DFT results

Formula; Symmetry; System; Functional; Remark; Result
SrFeN2; Cmce; +2.25% biaxial strain in the (100) plane; vdW-DF-cx; -; electronic DOS in a window of about ±0.4 eV centered on the Fermi energy 0.617 states/eV per atom
La4Pb3; R-3; -; HISS; doubtful; electronic DOS in a window of about ±0.4 eV centered on the Fermi energy 0.303 states/eV per atom
VTi2Si3C6; P3m1; at 6 GPa; DFT (PBEsol); -; electronic DOS in a window of about ±0.4 eV centered on the Fermi energy 0.296 states/eV per atom
Hf3TiTa4Si4; Amm2; -3% uniaxial strain along [010]; rVV10; -; electronic DOS in a window of about ±0.4 eV centered on the Fermi energy 0.491 states/eV per atom
Fe2InGa3Se8; C2; spins ferromagnetic; DFT (PBEsol); -; "electronic DOS in a window of about ±0.4 eV centered on the Fermi energy 0.376 states/eV per atom; spin polarization near EF -89.82 %; maximum atom-resolved spin moment 3.073 μ_B"
HfZr3P4; P3m1; -; DFT (PBEsol); -; electronic DOS in a window of about ±0.4 eV centered on the Fermi energy 0.290 states/eV per atom
MoReS2Te2; Imm2; +1.6% biaxial strain in the (001) plane, other dimensions held; DFT (PBEsol); -; "electronic DOS in a window of about ±0.4 eV centered on the Fermi energy 0.440 states/eV per atom; strain energy 5.001 meV atom⁻¹; average in-plane normal stress (+ tensile, − compressive) 2.301 GPa"
Mn2CoSi3; Cmmm; +4.5% uniaxial strain along [100]; r2SCAN meta-GGA; doubtful: the average over energy may be far from the value at the Fermi level itself, and can even change the other way; electronic DOS in a window of about ±0.4 eV centered on the Fermi energy 0.393 states/eV per atom
Hf6PbAs2; P3; on the lattice of Hf6GeAs2; SOGGA; -; electronic DOS in a window of about ±0.4 eV centered on the Fermi energy 0.465 states/eV per atom
CaCoIn; Pnma; at 1 GPa; r2SCAN meta-GGA; -; electronic DOS in a window of about ±0.4 eV centered on the Fermi energy 0.962 states/eV per atom
Hf4Fe3Pt; Pmmm; spins ferromagnetic; rMS-RPBEl; -; "electronic DOS in a window of about ±0.4 eV centered on the Fermi energy 0.592 states/eV per atom; spin polarization near EF 35.23 %; maximum atom-resolved spin moment 1.195 μ_B"
Ru2Co3Si10; R-3m; -; DFT (PBEsol); -; electronic DOS in a window of about ±0.4 eV centered on the Fermi energy 0.362 states/eV per atom
MnAl12; Im-3; -; MS-PBEl; -; electronic DOS in a window of about ±0.4 eV centered on the Fermi energy 0.269 states/eV per atom
TiCr2Pt9; P4/mmm; -; DFT-LDA; -; "electronic DOS in a window of about ±0.4 eV centered on the Fermi energy 0.903 states/eV per atom; spin polarization near EF 51.50 %; maximum atom-resolved spin moment 2.770 μ_B"
Ni3Pd6Sn2Bi; P3m1; -; r2SCAN meta-GGA; -; electronic DOS in a window of about ±0.4 eV centered on the Fermi energy 0.629 states/eV per atom
TaNbO4; Pmn21; at 20 GPa; DFT (PBEsol); -; electronic DOS in a window of about ±0.4 eV centered on the Fermi energy 0.363 states/eV per atom
Y3Pt4As4; Immm; -; MN12-L; -; electronic DOS in a window of about ±0.4 eV centered on the Fermi energy 0.336 states/eV per atom
Ta2TiNb12; I4/m; -2.25% uniaxial strain along [001]; r2SCAN meta-GGA; -; "electronic DOS in a window of about ±0.4 eV centered on the Fermi energy 1.377 states/eV per atom; strain energy 4.287 meV atom⁻¹; uniaxial stress (tension positive) -3.433 GPa"
TaNb2Mo2W6; Cm; -1% biaxial strain in the (100) plane; r2SCAN meta-GGA; -; "electronic DOS in a window of about ±0.4 eV centered on the Fermi energy 0.420 states/eV per atom; strain energy 4.950 meV atom⁻¹; average in-plane normal stress (+ tensile, − compressive) -4.905 GPa"
Sn4BiAs2; P1; -; DFT (PBEsol); -; electronic DOS in a window of about ±0.4 eV centered on the Fermi energy 0.298 states/eV per atom
Cr2ZrTiN4; C2/m; spins parallel; DFT (PBEsol); -; "electronic DOS in a window of about ±0.4 eV centered on the Fermi energy 0.327 states/eV per atom; spin polarization near EF -28.50 %; maximum atom-resolved spin moment 2.181 μ_B"
Zr2Ti2Ru3N7; R3m; -1% biaxial strain in the (0001) plane; DFT (PBEsol); -; "electronic DOS in a window of about ±0.4 eV centered on the Fermi energy 0.387 states/eV per atom; strain energy 3.388 meV atom⁻¹; average in-plane normal stress (+ tensile, − compressive) -4.880 GPa"
Ta3CoAu2Zn6; Cmmm; -; r2SCAN+rVV10; not the ground state; "electronic DOS in a window of about ±0.4 eV centered on the Fermi energy 0.379 states/eV per atom; spin polarization near EF -6.55 %; maximum atom-resolved spin moment 1.742 μ_B"
Hf2MnNi3; R-3m; spins parallel; DFT-LDA; -; "electronic DOS in a window of about ±0.4 eV centered on the Fermi energy 0.981 states/eV per atom; spin polarization near EF -19.62 %; maximum atom-resolved spin moment 1.726 μ_B"
Nb2WSi3C6; P3m1; -; TASK; -; electronic DOS in a window of about ±0.4 eV centered on the Fermi energy 0.342 states/eV per atom
CoPtPdCu; P4mm; spins parallel; OFR2; -; "electronic DOS in a window of about ±0.4 eV centered on the Fermi energy 0.817 states/eV per atom; spin polarization near EF -46.28 %; maximum atom-resolved spin moment 1.987 μ_B"
pyrite-type IrSe2; -; -; r2SCAN meta-GGA; -; "electronic DOS in a window of about ±0.4 eV centered on the Fermi energy 0.725 states/eV per atom; polycrystalline shear modulus in the Voigt-Reuss-Hill approximation 68.88 GPa; Hill-averaged Young's modulus 178.8 GPa; C11 260.5 GPa; C12 90.84 GPa; C44 59.91 GPa"
Co3Au3Sn2; Pm; -; DFT (PBEsol); -; "electronic DOS in a window of about ±0.4 eV centered on the Fermi energy 1.004 states/eV per atom; maximum atom-resolved spin moment 1.153 μ_B"
CdSnAs2; Ama2; -; DFT (PBEsol); -; electronic DOS in a window of about ±0.4 eV centered on the Fermi energy 0.136 states/eV per atom
Y6As2SbBi3; C2/m; -4.5% uniaxial strain along [100]; WC; -; electronic DOS in a window of about ±0.4 eV centered on the Fermi energy 0.178 states/eV per atom
TaVSi6C8; Pm; -1.5% uniaxial strain along [100]; optB88-vdW; -; "electronic DOS in a window of about ±0.4 eV centered on the Fermi energy 0.241 states/eV per atom; spin polarization near EF 3.00 %; maximum atom-resolved spin moment 0.545 μ_B"
Hf5ZrSe8; P1; +1% uniaxial strain along [001]; DFT-LDA; -; electronic DOS in a window of about ±0.4 eV centered on the Fermi energy 0.536 states/eV per atom